Computed values

With TASK, we obtain for Pt on the Hg site (Pt_Hg) in cinnabar HgTe (1 of 12 replaced) a computed largest Eg near the Fermi energy of 0.550 eV and a computed HOMO-LUMO gap of 0.550 eV. Experimentally, undoped HgTe (F-43m) has a band gap of 0.0 eV (300 K).

With PBEsol+SOC, we obtain for a neutral As-on-Pt antisite in MgPtAs [F-43m] (48-atom cell, from the pure elements) (remark: doubtful: it includes the strain energy of another functional's geometry) a formation enthalpy of 0.85 eV.

Calculations on Co on the Ge site (Co_Ge) in chalcopyrite-type ZnGeP2 (1 of 8 replaced) with LDA (remark: doubtful: it includes the strain energy of another functional's geometry) yield a ΔE_sub of 0.98 eV.

Calculations on Sc3Cu [Pnma] with r²SCAN yield a lattice constant a of 6.247 Å, a unit-cell parameter b of 8.808 Å, a lattice parameter c of 6.077 Å, a mass density of 3.941 g/cm³, an average nearest-neighbour interatomic distance of 2.592 Å and a shortest interatomic contact of 2.549 Å.

Calculations on I on the Te site (I_Te) (site 3 of 3) in CdZn3SeTe3 [R3m] (1 of 12 replaced) with r2SCAN+rVV10 yield a ΔE_sub of 1.27 eV.

Calculations on the CaO2 (010) surface [Pna21] (t_film = 7.2 Å) with TM yield an ionization potential (IP) of 4.17 eV.

Calculations on Sn on the In site (Sn_In) (site 2 of 3) in In5GaSb6 [P1] (1 of 15 replaced) with r²SCAN (remark: doubtful: it includes the strain energy of another functional's geometry) yield a ΔE_sub of 0.91 eV.

With vdW-DF-cx, we obtain for the MoRh2Al (110) surface [P4/mmm] (t_film = 9.9 Å) (remark: doubtful: it includes the strain energy of another functional's geometry) a surface energy σ of 2.91 J m⁻².

With HISS, we obtain for As on the P site (As_P) in LiEuPSe4 [Ama2] (25% As-doped) a density of electronic states g(E) within roughly 0.4 eV on either side of the Fermi level of 0.000 states/eV per atom, a total spin moment per cell of 28 μB and a highest spin moment of any atom of 6.963 μB.

With r²SCAN, we obtain for Li on the Cu site (Li_Cu) (site 2 of 2) in Zr2PdNiCu2In2 [P-4m2] (1 of 8 replaced) a ΔE_sub of -0.31 eV.

Calculations on Ru4Co5Ir3 [C2] with GGA-PBEsol yield a density of electronic states g(E) within roughly 0.4 eV on either side of the Fermi level of 1.246 states/eV per atom and an energy of mixing ΔE_mix (reference states: RuCo2 and RuIr2, both in space group Immm) of -5.519 meV/atom.

With r²SCAN, we obtain for the Sn2Se3 (001) surface [Pnma] (t_film = 21.4 Å) an ionization potential (IP) of 5.31 eV.

With GGA-PBEsol, we obtain for the Sr2AgGa (110) surface [P4/mmm] (t_film = 5.4 Å) (remark: doubtful) a density of electronic states g(E) within roughly 0.2 eV on either side of the Fermi level of 0.485 states/eV per atom.

Calculations on Si on the Ga site (Si_Ga) in In3GaTeSe3 [R3m] (1 of 4 replaced) with rVV10 (remark: doubtful) yield a total spin moment per cell of 0.327 μB and a highest spin moment of any atom of 0.032 μB.

With r²SCAN, we obtain for the (110) surface of CaNiGa2 [Cmcm] (11.2 Å film) an average nearest-neighbour interatomic distance of 2.509 Å, an extent of the slab's atomic coordinates along the surface normal of 9.793 Å and a shortest interatomic contact of 2.330 Å.

Calculations on TiRuCoGe [F-43m] with HSE06 yield a magnetic moment of 0.25 μB/atom.

With HSE06, we obtain for MoWMnAl [F-43m] a density of electronic states g(E) within roughly 0.4 eV on either side of the Fermi level of 0.319 states/eV per atom, a spin polarization ratio near the Fermi energy of 40.65 % and a highest spin moment of any atom of 4.002 μB.

Calculations on a neutral Rh vacancy (site 1 of 5) in ScZr3Rh12 [P4/mmm] (32-atom cell, from the pure elements) with r²SCAN yield a formation enthalpy of 2.16 eV.

With PET-OMAD-S (machine-learned potential), we obtain for BaSrGeAs2 [P21] an E_form of -0.87 eV per atom.

Calculations on the D019 Co3Pt (0001) surface (t_film = 6.1 Å) with r²SCAN yield an average nearest-neighbour interatomic distance of 2.484 Å, an extent of the slab's atomic coordinates along the surface normal of 4.180 Å and a shortest interatomic contact of 2.455 Å.

Calculations on the neutral Be vacancy (V_Be) (12-fold site) in Be17Hf2 [R-3m] (supercell of 38 atoms) with LDA yield a density of electronic states g(E) within roughly 0.4 eV on either side of the Fermi level of 0.182 states/eV per atom.

With PBEsol+DMFT, we obtain for Mn6Al17CdSi2 [Cm] a maximum long-time d-shell magnetic moment in the paramagnetic phase of 0.730 μB and a max. d-shell μ_inst of 2.019 μB.

With r2SCAN+SOC, we obtain for the Ca3Pt2In3 (10-10) surface [P-62m] (t_film = 19.1 Å) (remark: doubtful) a density of electronic states g(E) within roughly 0.2 eV on either side of the Fermi level of 0.547 states/eV per atom.

With HSE06, we obtain for the Sr5N2S2 (010) surface [C2/m] (t_film = 9.7 Å) a surface energy σ of 0.61 J m⁻².